Li3NbO4 (lithium orthoniobate) (I-42m) by DFT (r2SCAN) => softest optical mode frequency at q = 0 (negative if unstable) 256.0 1/cm, average ε_∞ 3.049, directionally averaged long-wavelength refractive index 1.746, extraordinary minus ordinary refractive index -0.012
LuMoO4Br (P-1), +1.6% uniaxial deformation along [001] by hybrid DFT (HSE06) => softest optical mode frequency at q = 0 (negative if unstable) 53.07 1/cm
NbPt2 (Immm), +4.5% shear deformation between [100] and [001] by hybrid DFT (HSE06) => softest optical mode frequency at q = 0 (negative if unstable) 106.3 1/cm
Li2ScTlS2Se2 (P1), -2.25% uniaxial deformation along [010] by PET-MAD-S 1.6 (machine-learned potential) => softest optical mode frequency at q = 0 (negative if unstable) 63.92 1/cm
Ag2NaLiZn2Se4 (C222) by DFT (PBEsol) => softest optical mode frequency at q = 0 (negative if unstable) -30.40 1/cm
Ti2HgCl4 (C2/m), at 2 GPa by rVV10 => softest optical mode frequency at q = 0 (negative if unstable) 18.83 1/cm
Cu2HgGeS2Te2 (Fmm2), (010) in-plane biaxial strain of -1.6% by PET-OMat-S (machine-learned potential) => softest optical mode frequency at q = 0 (negative if unstable) 23.34 1/cm
PdGa7 (Fm-3m) by DFT (PBEsol) => softest optical mode frequency at q = 0 (negative if unstable) 14.83 1/cm
ilmenite-type magnesium metasilicate by DFT (PBEsol) => softest optical mode frequency at q = 0 (negative if unstable) 279.4 1/cm
bct silicon (I4/mmm), under an applied pressure of 2 GPa by DFT (r2SCAN) => softest optical mode frequency at q = 0 (negative if unstable) 151.5 1/cm
TiAl (Fd-3m) by HSE12 (remark: doubtful) => softest optical mode frequency at q = 0 (negative if unstable) 178.2 1/cm
NiPtAg2O4 (P2/m), -1.5% uniaxial deformation along [010] by BEEF-vdW => softest optical mode frequency at q = 0 (negative if unstable) 19.88 1/cm
In5Ga2Sb3As4 (R3m), -3.6% [0001] uniaxial strain, lateral dimensions fixed by DFT (r2SCAN) => softest optical mode frequency at q = 0 (negative if unstable) 22.06 1/cm
HfPtS3Te (P3m1) by HSE06+D3(BJ) => softest optical mode frequency at q = 0 (negative if unstable) 31.07 1/cm
TaAs (tantalum arsenide) (P-62m) by optB88-vdW => softest optical mode frequency at q = 0 (negative if unstable) 30.52 1/cm
MgMoO4 (magnesium molybdate) (I41/a) by DFT (r2SCAN) => softest optical mode frequency at q = 0 (negative if unstable) 100.7 1/cm